First-principles data

Crystal; Case; Method; Remark; eQV_zz/h at the ⁴⁵Sc nucleus [MHz]
baddeleyite-type hafnia; F_O-Sc_Hf associate, charge -1, spin 1/2, on the O site with 3 Hf at a mean 2.08 Å, about C1 symmetry, nucleus: Sc with 6 O at 2.05 to 2.31 Å and 1 F at 2.19 Å, part of the defect, 4.21 Å from the atom with the most spin; PBEsol on HSE06 geometries; not checked against measurements; -18.9